ωB97X-D3(BJ) run on insertion InCl3(g) + SiCl2(g) → In(SiCl3)Cl2(g) finished: R_In–Cl (reacting bond in reactant 1) = 2.28 Å, BO_Mayer(In–Cl) of the reacting bond in reactant 1 = 1.06, q_Hirshfeld(In) in the first reactant = 0.67 e
PBE0-D3(BJ) run on gaseous InCl3(py), py: pyridine finished: In-L bond length (L bound through Cl) = 2.335 Å, In-L bond length (L bound through N) = 2.254 Å, intrinsic atomic orbital (IAO) charge of the central In atom = 0.97 e, Bader partial charge on the In centre = 1.68 e
ωB97X-D3(BJ) run on gas-phase ligand-exchange reaction In(CH3)3 + AlCl3 → In(CH3)2Cl + Al(CH3)Cl2 finished: In–Cl internuclear separation for the new bond in the first-listed product = 2.36 Å, Mayer bond order between the newly bonded In and Cl atoms in the first product = 0.92, In Hirshfeld charge (first product) = 0.62 e, new Al–C bond length in the second product = 1.93 Å, Mayer bond index for the Al-C bond formed in the second product = 1.13, Hirshfeld charge on Al in the second product = 0.56 e
ωB97X-D3(BJ) run on abstraction InCl3(g) + CH3(g) → InCl2(g) + CH3Cl(g) finished: R_In–Cl (reacting bond in reactant 1) = 2.28 Å, BO_Mayer(In–Cl) of the reacting bond in reactant 1 = 1.06, q_Hirshfeld(In) in the first reactant = 0.67 e